1. amorphous oxide of Ga and Zn in the atomic ratio 2:1, Ga atom (bonded to 4 O at 1.83 to 1.86 Å), undefected host, quenched structure no. 8: r²SCAN (remark: such values missed their lab check; a learned potential made the glass) NQCC C_Q for Ga-71 10.0 MHz, η (EFG) 0.57
2. amorphous 3:2:1 indium-gallium-zinc oxide, Ga atom (bonded to 5 O; 3.19 Å from the defect) at interstitial H (charge -1; as a hydroxyl; nearest metals Ga at 2.4 Å, In at 2.8 Å, In at 3.0 Å, In at 3.2 Å and Ga at 3.2 Å): HSE06 on r²SCAN geometries (remark: such values missed their lab check; a learned potential made the glass; it may ionize in a larger cell; metals trap two of the electrons, and in HSE06 such forms are almost never as stable as charge +1; includes a lasting rearrangement of the glass; the sign means little, as η is near 1) NQCC C_Q for Ga-71 -24.3 MHz
3. amorphous 1:4:1 indium-gallium-zinc oxide, Ga atom (bonded to 3 O and 1 H; to 4 O without the defect; 1.80 Å from the defect) at an O vacancy holding one H (charge +1; as H on metal; the missing O was bonded to 2 Ga and 1 Zn; nearest metals Ga at 1.9 Å, Ga at 1.9 Å, Zn at 2.3 Å, Zn at 3.6 Å and Zn at 3.7 Å): HSE06 on r²SCAN geometries (remark: such values missed their lab check; a learned potential made the glass) NQCC C_Q for Ga-71 -29.0 MHz
4. amorphous InGaZnO4 of low density (4.75 g/cm³), Ga atom (bonded to 4 O; 2.99 Å from the defect) at an O vacancy (charge 0; the missing O was bonded to 2 In and 1 Ga; nearest metals In at 1.5 Å, Ga at 1.7 Å, Zn at 2.5 Å, In at 2.7 Å and Ga at 3.0 Å): r²SCAN (remark: such values missed their lab check; a learned potential made the glass; includes a lasting rearrangement of the glass) NQCC C_Q for Ga-71 11.8 MHz, η (EFG) 0.46
5. amorphous oxide of In and Ga in the atomic ratio 2:1, Ga atom (bonded to 5 O; 2.27 Å from the defect) at interstitial H (charge -1; as a hydroxyl; nearest metals Ga at 2.3 Å, Ga at 2.4 Å, In at 2.6 Å, In at 2.8 Å and Ga at 3.0 Å): LAK on r²SCAN geometries (remark: such values missed their lab check; a learned potential made the glass; it may ionize in a larger cell; metals trap two of the electrons, and in HSE06 such forms are almost never as stable as charge +1; includes a lasting rearrangement of the glass) NQCC C_Q for Ga-71 16.3 MHz
6. amorphous In-Ga oxide (In:Ga = 1:2), Ga atom (neighbours O at 1.81, 1.95 and 1.96 Å; H at 1.54 Å; nearest metal Ga at 3.11 Å; 1.54 Å from the defect) at an O vacancy holding one H (charge -1; as H on metal; the missing O was bonded to 3 Ga; nearest metals Ga at 1.9 Å, Ga at 2.2 Å, Ga at 2.5 Å, Ga at 2.5 Å and Ga at 2.9 Å): HSE06 on r²SCAN geometries (remark: such values missed their lab check; a learned potential made the glass; metals trap two of the electrons, and in HSE06 such forms are almost never as stable as charge +1; includes a lasting rearrangement of the glass) NQCC C_Q for Ga-71 -40.1 MHz, η (EFG) 0.40
7. amorphous 2:1:1 indium-gallium-zinc oxide, Ga atom (bonded to 4 O; 3.83 Å from the defect) at interstitial H (charge -1; as H on metal; nearest metals In at 1.8 Å, In at 2.7 Å, Zn at 2.8 Å, Zn at 2.9 Å and Zn at 3.5 Å): r²SCAN (remark: such values missed their lab check; a learned potential made the glass; usually not the lowest form at this charge; the sign means little, as η is near 1) NQCC C_Q for Ga-71 16.8 MHz, η (EFG) 0.92
8. amorphous Ga-Zn oxide (Ga:Zn = 1:5), Ga atom (bonded to 5 O; 3.97 Å from the defect) at interstitial H (charge +1; as a hydroxyl; nearest metals Zn at 2.4 Å, Ga at 2.5 Å, Zn at 2.6 Å, Zn at 2.6 Å and Zn at 2.8 Å): LAK on r²SCAN geometries (remark: such values missed their lab check; a learned potential made the glass; includes a lasting rearrangement of the glass; the sign means little, as η is near 1) NQCC C_Q for Ga-71 -7.8 MHz
9. amorphous oxide of In and Ga in the atomic ratio 1:1, Ga atom (bonded to 5 O at 1.88 to 1.98 Å), undefected host, quenched structure no. 7: r²SCAN (remark: such values missed their lab check; a learned potential made the glass) NQCC C_Q for Ga-71 8.3 MHz, η (EFG) 0.83
10. amorphous 5:1:3 indium-gallium-zinc oxide, Ga atom (bonded to 4 O; 3.00 Å from the defect) at an O vacancy holding one H (charge -1; as H on metal; the missing O was bonded to 4 In; nearest metals In at 1.7 Å, In at 1.8 Å, In at 2.2 Å, In at 2.4 Å and Zn at 3.2 Å): LAK on r²SCAN geometries (remark: such values missed their lab check; a learned potential made the glass; it may ionize in a larger cell; metals trap two of the electrons, and in HSE06 such forms are almost never as stable as charge +1; the sign means little, as η is near 1) NQCC C_Q for Ga-71 -11.1 MHz
11. amorphous oxide of In and Ga in the atomic ratio 1:5, Ga atom (bonded to 4 O; 3.22 Å from the defect) at an O vacancy (charge 0; the missing O was bonded to 1 In and 2 Ga; nearest metals Ga at 1.5 Å, In at 1.8 Å, Ga at 2.3 Å, Ga at 3.2 Å and Ga at 3.4 Å): LAK on r²SCAN geometries (remark: such values missed their lab check; a learned potential made the glass) NQCC C_Q for Ga-71 -6.7 MHz
12. amorphous Ga2O3 (a-Ga2O3), Ga atom (bonded to 5 O; 2.82 Å from the defect) at an O vacancy (charge +2; the missing O was bonded to 3 Ga; nearest metals Ga at 1.7 Å, Ga at 2.1 Å, Ga at 2.8 Å, Ga at 3.1 Å and Ga at 3.6 Å): r²SCAN (remark: such values missed their lab check; a learned potential made the glass; includes a lasting rearrangement of the glass; the sign means little, as η is near 1) NQCC C_Q for Ga-71 33.1 MHz, η (EFG) 0.94
13. amorphous oxide of Ga and Zn in the atomic ratio 5:1, Ga atom (bonded to 4 O; 2.02 Å from the defect) at an O vacancy (charge +2; the missing O was bonded to 3 Ga; nearest metals Ga at 1.5 Å, Ga at 2.0 Å, Ga at 2.8 Å, Ga at 3.0 Å and Ga at 3.4 Å): HSE06 on r²SCAN geometries (remark: such values missed their lab check; a learned potential made the glass) NQCC C_Q for Ga-71 24.9 MHz
14. amorphous Ga-Zn oxide (Ga:Zn = 1:1), Ga atom (bonded to 4 O; 3.80 Å from the defect) at interstitial H (charge +1; as a hydroxyl; nearest metals Zn at 2.3 Å, Zn at 2.4 Å, Zn at 2.4 Å, Zn at 2.6 Å and Ga at 3.6 Å): HSE06 on r²SCAN geometries (remark: such values missed their lab check; a learned potential made the glass; the sign means little, as η is near 1) NQCC C_Q for Ga-71 13.5 MHz
15. amorphous 2:3:1 indium-gallium-zinc oxide, Ga atom (bonded to 5 O at 1.83 to 2.11 Å), undefected host, quenched structure no. 7: r²SCAN (remark: such values missed their lab check; a learned potential made the glass) NQCC C_Q for Ga-71 13.4 MHz, η (EFG) 0.80
16. amorphous 1:3:2 indium-gallium-zinc oxide, Ga atom (bonded to 4 O; 3.95 Å from the defect) at interstitial H (charge -1; as a hydroxyl; nearest metals Zn at 2.6 Å, Zn at 2.7 Å, Ga at 2.7 Å, In at 2.8 Å and Ga at 2.9 Å): LAK on r²SCAN geometries (remark: such values missed their lab check; a learned potential made the glass; metals trap two of the electrons, and in HSE06 such forms are almost never as stable as charge +1) NQCC C_Q for Ga-71 17.5 MHz